Computed values

| Formula | Space group | Theory | Electric field gradient Vzz at Ir [×10²¹ V/m²] | EFG asymmetry parameter η at the Ir site | Magnitude of e²qQ/h at the Ir site [MHz] | Highest zero-field quadrupole resonance frequency of the Ir nuclei [MHz] |
|---|---|---|---|---|---|---|
| La2IrPdAu | P4/nmm | DFT (r2SCAN) | 11.0 | 0.00 | 217 | 109 |